First-principles data

Compound & Symmetry & System & Method & Remark & Result \\
\hline
Cs2GeCl3I3 & R3m & - & GGA-PBEsol & doubtful: the gap is so narrow that the bands may be inverted & hole eff. mass (directional harmonic avg.) 0.374 mₑ \\
Cd1 Hg2 S4 Sn1 & Pmmm & - & WC & - & density of states N(E) averaged over approximately EF ± 0.2 eV 0.184 states/eV per atom \\
YIn2AlN4 & I4/mmm & at 2 GPa & MACE-MPA-0+D3(BJ) (machine-learned potential) & - & atomic volume 12.1 Å3/atom \\
HgGaSeTe & P4/mmm & - & GGA-PBE & - & formation energy -0.16 eV atom⁻¹ \\